* reaction Cu(iPr-amd)* → Cu* + iPr-amd* on Al-terminated θ-CuAl2(001) precovered with 16.4 H per nm², 1.83 nm² cell, iPr-amd: N,N'-diisopropylacetamidinate: RPBE//rev-vdW-DF2 (remark: the surface itself rearranges; the layer rearranges into a higher form than its reference, and a lower one may exist; may include a further rebuilding of the surface; the barrier may be far too high, as the top wasn't joined to the reactant; no saddle, as the path falls straight to the products) ΔE_max of the proposed path vs. adsorbed reactant 1.94 eV
* dissociation of adsorbed O3 into adsorbed O2 and O on PF3-precovered Ir(111) (2.9 PF3 per nm²), surface cell area 1.03 nm²: rev-vdW-DF2 (remark: this method missed its lab check on clean surfaces' barriers; a stray imaginary mode, so a lower structure may lie near; an adsorbed state may be short-lived; it may split as it lands; no saddle, as the path falls straight to the products; the top lies below the separated reactants or products) ΔE_max of the proposed path vs. adsorbed reactant -0.02 eV
* the reaction Al(CH3CH(CH2)CH3)3I* → Al(CH3CH(CH2)CH3)2I* + CH3CH(CH2)CH3* on Al/Cu-terminated η2-CuAl(001) (axes b < c < a): r²SCAN+rVV10//rev-vdW-DF2 (remark: the same calculation in rev-vdW-DF2 missed its lab check; no saddle was found on the path) ΔE_max of the proposed path vs. adsorbed reactant 0.63 eV
* Ru(CH2CHCHCH2)(CO)3* → Ru(CO)3* + CH2CHCHCH2* on NH-precovered Ru(0001) (7.5 NH/nm²), surface cell area 1.59 nm²: RPBE//rev-vdW-DF2 (remark: a ligand is bound by another atom than usual; the layer has a lower arrangement that the search missed; no saddle, and the path may rise further; the reactant is unbound in this method, so this means little) ΔE_max of the proposed path vs. adsorbed reactant 0.47 eV
* the reaction HI* → H* + I* on Si-terminated NbSi2(10-12) precovered with 9.8 Si per nm², 1.53 nm² cell: rev-vdW-DF2 (remark: this method missed its lab check on clean surfaces' barriers; an adsorbed state may be short-lived; no saddle, as the path falls straight to the products; the top lies below the separated reactants or products) ΔE_max of the proposed path vs. adsorbed reactant -0.07 eV
* formation of acac* and Si(CH3)2* from Si(CH3)2(OC(CH3)(CHC(CH3)(O)))* on the (111) surface of copper, acac: acetylacetonate: rev-vdW-DF2 (remark: this method missed its lab check; no saddle was found on the path) ΔE_max of the proposed path vs. adsorbed reactant 0.83 eV
* the reaction MoCl5* → MoCl4* + Cl* on Mo(321) precovered with 7.2 Cl per nm², 1.11 nm² cell: RPBE//rev-vdW-DF2 (remark: the layer rearranges into a higher form than its reference, and a lower one may exist; the barrier may be too high, as the path starts above the reactants' lowest state; no saddle was found on the path; the reactant is unbound in this method, so this means little) ΔE_max of the proposed path vs. adsorbed reactant 0.38 eV
* reaction Hf(CH3)2(Cp)* → Hf(CH3)2* + (Cp)* on Hf/N-terminated HfN(100): rev-vdW-DF2 (remark: this method missed its lab check; a much lower path may exist; no saddle, and the path may rise further) ΔE_max of the proposed path vs. adsorbed reactant 2.06 eV
* fragmentation of adsorbed Ni(PF3)3 into Ni(PF3)2 and PF3 adspecies on Al-terminated Ni2Al3(10-11): optB88-vdW//rev-vdW-DF2 (remark: the same calculation in rev-vdW-DF2 missed its lab check; no saddle was found on the path) ΔE_max of the proposed path vs. adsorbed reactant 0.05 eV
* the reaction W(CH3)6* → W(CH3)5* + CH3* on Si-terminated tetragonal WSi2(112) precovered with 6.4 Cl per nm², 1.24 nm² cell: rev-vdW-DF2 (remark: this method missed its lab check on clean surfaces' barriers; the surface itself rearranges; an adsorbed state may be short-lived; only a state on top of the layer, and a chemisorbed one may have been missed; the layer has a lower arrangement that the search missed; the layer rearranges into a higher form than its reference, and a lower one may exist; may include a further rebuilding of the surface; no saddle, as the path falls straight to the products; further bonds break past the saddle) ΔE_max of the proposed path vs. adsorbed reactant 0.07 eV
* decomposition of ScBr3* to ScBr2* + Br* over Al/Sc-terminated Al3Sc(111) in the presence of preadsorbed atomic hydrogen (10.3 atoms/nm²), surface cell area 1.16 nm²: optB88-vdW//rev-vdW-DF2 (remark: the same calculation in rev-vdW-DF2 missed its lab check on clean surfaces' barriers; the barrier may be too high, as the path starts above the reactants' lowest state; no saddle was found on the path) ΔE_max of the proposed path vs. adsorbed reactant 1.06 eV, highest energy on the proposed pathway, relative to the vapour-phase reactant -1.73 eV, difference in the proposed energy profile's maximum, precovered minus clean surface, with the gas phase as energy zero 0.75 eV
* the reaction NiCp(NO)* → Ni(NO)* + (Cp)* on Al-terminated NiAl(100): optB88-vdW//rev-vdW-DF2 (remark: the same calculation in rev-vdW-DF2 missed its lab check; an adsorbate's ring lies on the surface, and has nearly left its metal; it probably has a faster way to split; no saddle, and the path may rise further) ΔE_max of the proposed path vs. adsorbed reactant 0.21 eV
* the reaction Pt(CH3)3(Cp)* → Pt(cyclo[CCHCHCHCH])(CH3)3* + H* on Si-terminated PtSi(011) (axes b < a < c) precovered with 15.8 Si per nm², 1.58 nm² cell: RPBE//rev-vdW-DF2 (remark: the search may have missed a lower arrangement of the layer; the barrier may be far too high, as the top wasn't joined to the reactant; no saddle, as the path falls straight to the products; the reactant is unbound in this method, so this means little) ΔE_max of the proposed path vs. adsorbed reactant 0.85 eV
* cod release from surface-bound Pt(CH3)2(cod) on Pt(111), with both fragments remaining adsorbed, cod: 1,5-cyclooctadiene: RPBE//rev-vdW-DF2 (remark: it probably has a faster way to split; no saddle, and the path may rise further; the reactant is unbound in this method, so this means little) ΔE_max of the proposed path vs. adsorbed reactant 0.02 eV